[Stillinger-Weber (force field)] orthorhombic HgZn₄Se₄Te (Imm2) (remark: without LO-TO splitting): maximum zone-center phonon frequency (no LO-TO splitting) = 325 cm-1
[MACE-MPA-0 (machine-learned potential)] monoclinic Au₃Ag₂ (C2/m), under 4 GPa pressure: volume per atom = 17.4 A^3/atom
[r²SCAN] double perovskite MgLa₂GeO₆, +1% strain applied along the [11-20] axis (remark: doubtful: the cells may differ in a second way, such as a distortion that only some of them made, so their differences needn't come from the stated change): lowest zone-centre optic mode frequency (negative when imaginary) = 51.54 cm-1
[r2SCAN+SOC] rhombohedral Ag₂MgHgF₆ (R-3): volume per atom = 13.6 A^3/atom
[r²SCAN] orthorhombic FeB₄ (Immm): lowest zone-centre optic mode frequency (negative when imaginary) = 397.5 cm-1
[MACE-MPA-0 (machine-learned potential)] tetragonal Fe₂B, under 16 GPa pressure (remark: without LO-TO splitting): maximum zone-center phonon frequency (no LO-TO splitting) = 594 cm-1
[rVV10] trigonal W₂Ti₂S₇Se (P3m1) (remark: without LO-TO splitting): maximum zone-center phonon frequency (no LO-TO splitting) = 397 cm-1
[GGA-PBEsol] orthorhombic V₂Co₃Ni (Cmmm), under 2.5 GPa pressure: volume per atom = 10.7 A^3/atom
[GGA-PBEsol] cubic Pd₃Si (Pm-3m) (remark: without LO-TO splitting): maximum zone-center phonon frequency (no LO-TO splitting) = 248 cm-1
[GGA-PBEsol] monoclinic K₂CdThTe₂S₂ (P2/m): v_t (polycrystal) = 1.661 km s⁻¹, Debye characteristic temperature from elastic data = 175.5 K
[HSE] tetragonal Mn₂CoZn (P4mm), ε_biax = +1.5% in the (100) plane (remark: without LO-TO splitting): maximum zone-center phonon frequency (no LO-TO splitting) = 230 cm-1
[GGA-PBEsol] tetragonal Ti₂NiAu (P4mm), ε_biax = -1.2% in the (100) plane: calculated bandgap = 0.00 eV
[MACE-MPA-0 (machine-learned potential)] monoclinic BaSiP₂O₈ (C2/m): bulk modulus K = 80 GPa
[PBEsol+DMFT] rhombohedral LaTiP₂ (R-3m), lattice fixed to that of LaScP₂: maximum PM-phase persistent d-shell moment = 0.274 μ_B, largest instantaneous d-shell magnetic moment = 1.564 μ_B, quasiparticle mass renormalization = 1.243
[GGA-PBEsol] tetragonal CaIrAl₃ (I4mm) (remark: without LO-TO splitting): maximum zone-center phonon frequency (no LO-TO splitting) = 360 cm-1
[r²SCAN] hexagonal Ru₆Ge₂Si (P-6), lattice fixed to that of Pd₆Ge₂Si: DOS within ~0.2 eV of E_F = 1.131 states/eV per atom